r²SCAN gives Ba2Pt6GaAs in R-3m a Ba 5d PDOS at EF (states/eV/Ba atom) of 0.17, a Pt 5d PDOS at EF (states/eV/Pt atom) of 0.45, a Ga 4s PDOS at EF (states/eV/Ga atom) of 0.011, a Ga 4p PDOS at EF (states/eV/Ga atom) of 0.15, an As 4s PDOS at EF (states/eV/As atom) of 0.009 and an As 4p PDOS at EF (states/eV/As atom) of 0.40.
r²SCAN gives CePtGe in Pmmn a Ce 5d PDOS at EF (states/eV/Ce atom) of 0.25, a Ce 4f PDOS at EF (states/eV/Ce atom) of 1.71, a Pt 5d PDOS at EF (states/eV/Pt atom) of 0.12, a Ge 4s PDOS at EF (states/eV/Ge atom) of 0.010 and a Ge 4p PDOS at EF (states/eV/Ge atom) of 0.20.
r²SCAN gives CaAgAl in Pnma a Ca 3d PDOS at EF (states/eV/Ca atom) of 0.28, an Ag 4d PDOS at EF (states/eV/Ag atom) of 0.038 and an Al 3p PDOS at EF (states/eV/Al atom) of 0.45.
r²SCAN gives Mg3Sn5 in Cmmm a Sn 5s PDOS at EF (states/eV/Sn atom) of 0.072 and a Sn 5p PDOS at EF (states/eV/Sn atom) of 0.47.
r²SCAN predicts that Sc5ZrPt6 in Immm has a Sc 3d PDOS at EF (states/eV/Sc atom) of 0.66, a Zr 4d PDOS at EF (states/eV/Zr atom) of 0.92 and a Pt 5d PDOS at EF (states/eV/Pt atom) of 0.28.
r²SCAN predicts that Li2MnTiSe4 in P2/m has a Mn 3d PDOS at EF (states/eV/Mn atom) of 0.18, a Ti 3d PDOS at EF (states/eV/Ti atom) of 0.40 and a Se 4p PDOS at EF (states/eV/Se atom) of 0.15.
r²SCAN gives LaCo2Al5 in Immm a La 5d PDOS at EF (states/eV/La atom) of 0.48, a La 4f PDOS at EF (states/eV/La atom) of 0.096, a Co 3d PDOS at EF (states/eV/Co atom) of 0.94 and an Al 3p PDOS at EF (states/eV/Al atom) of 0.27.
r²SCAN predicts that PdCu6Ag in P4/mmm has a Pd 4d PDOS at EF (states/eV/Pd atom) of 0.14, a Cu 3d PDOS at EF (states/eV/Cu atom) of 0.093 and an Ag 4d PDOS at EF (states/eV/Ag atom) of 0.032.
r²SCAN gives Pd4AuAl in Cmmm a Pd 4d PDOS at EF (states/eV/Pd atom) of 0.32, an Au 5d PDOS at EF (states/eV/Au atom) of 0.11 and an Al 3p PDOS at EF (states/eV/Al atom) of 0.19.
r²SCAN gives ScAgAl2 in Pnma a Sc 3d PDOS at EF (states/eV/Sc atom) of 0.29, an Ag 4d PDOS at EF (states/eV/Ag atom) of 0.013 and an Al 3p PDOS at EF (states/eV/Al atom) of 0.067.
r²SCAN gives TiPt4In in Cmcm a Ti 3d PDOS at EF (states/eV/Ti atom) of 0.55, a Pt 5d PDOS at EF (states/eV/Pt atom) of 0.37, an In 5s PDOS at EF (states/eV/In atom) of 0.025 and an In 5p PDOS at EF (states/eV/In atom) of 0.28.
r²SCAN gives Nb3WCr8 in P3m1 a Nb 4d PDOS at EF (states/eV/Nb atom) of 0.72, a W 5d PDOS at EF (states/eV/W atom) of 0.90 and a Cr 3d PDOS at EF (states/eV/Cr atom) of 0.96.
r²SCAN gives Ag6AlF12 in R-3 an Ag 4d PDOS at EF (states/eV/Ag atom) of 0.43, an Al 3p PDOS at EF (states/eV/Al atom) of 0.004 and a F 2p PDOS at EF (states/eV/F atom) of 0.10.
r²SCAN predicts that CaCuSb in P-6m2 has a Ca 3d PDOS at EF (states/eV/Ca atom) of 0.20, a Cu 3d PDOS at EF (states/eV/Cu atom) of 0.020, a Sb 5s PDOS at EF (states/eV/Sb atom) of 0.001 and a Sb 5p PDOS at EF (states/eV/Sb atom) of 0.059.
r²SCAN gives YAl4Sn in F-43m an Y 4d PDOS at EF (states/eV/Y atom) of 1.21, an Al 3p PDOS at EF (states/eV/Al atom) of 0.32, a Sn 5s PDOS at EF (states/eV/Sn atom) of 0.073 and a Sn 5p PDOS at EF (states/eV/Sn atom) of 0.36.
r²SCAN gives La7Zn3 in C2/m a La 5d PDOS at EF (states/eV/La atom) of 1.04, a La 4f PDOS at EF (states/eV/La atom) of 0.12 and a Zn 3d PDOS at EF (states/eV/Zn atom) of 0.017.